First-principles data

r²SCAN gives hydrogen interstitial defect in a-In-Hf-O, In/Hf = 5/1 (charge: -1, species: hydroxyl, metal neighbors of O: In 2.16 Å, Hf 2.17 Å, In 2.51 Å, H to next O: 1.71 Å) (remark: a learned potential made the glass; this method's wavenumbers just missed their lab check) an ω(O-H), harmonic stretch of 2993 1/cm, a r(O–H) of 1.001 Å and a q_Bader(H) of 0.62 e.
r²SCAN predicts that hydrogen interstitial defect in a-Sn-Zn-O, Sn/Zn = 1/1 (defect charge -1, hydroxyl bridging Zn and Sn via its O, with bonds of 1.90 and 2.10 Å respectively, H to next O 2.0 Å) (remark: a learned potential made the glass; this method's wavenumbers just missed their lab check) has an ω(O-H), harmonic stretch of 3615 1/cm, a r(O–H) of 0.971 Å and a q_Bader(H) of 0.61 e.